Calculated properties

compound; symmetry; functional; result
MgHgSe2; Pna21, #33; r²SCAN+rVV10; "d_NN(Mg–Se) 2.56 Å; d_NN(Hg–Se) 2.66 Å"
Nb3Mo2Au; P4/mmm, #123; r2SCAN; "d_NN(Nb–Mo) 2.73 Å; d_NN(Nb–Au) 2.88 Å"
ZrIrZnAl; F-43m, #216; r2SCAN; "d_NN(Ir–Al) 2.74 Å; d_NN(Zr–Ir) 2.74 Å; d_NN(Zr–Zn) 2.74 Å"
Ga5Al7; C2/m, #12; r2SCAN; "d_NN(Ga–Al) 2.80 Å; nearest-neighbour spacing d(Al–Al) 2.81 Å"
KHg2MnBr8; P-1; r²SCAN+U+rVV10; "d_NN(Mn–Br) 2.44 Å; d_NN(Hg–Br) 2.61 Å; d_NN(K–Br) 3.24 Å"
KZnAuSe2; Cmme, #67; r²SCAN+rVV10; "d_NN(Au–Se) 2.44 Å; d_NN(Zn–Se) 2.49 Å; d_NN(K–Se) 3.51 Å"
Rh2IrPt; R-3m, #166; r2SCAN; "d_NN(Rh–Ir) 2.67 Å; nearest-neighbour spacing d(Pt–Pt) 2.72 Å"
Ra2PoBr2; P-3m1; r²SCAN+rVV10; "d_NN(Ra–Br) 3.34 Å; d_NN(Ra–Po) 3.72 Å"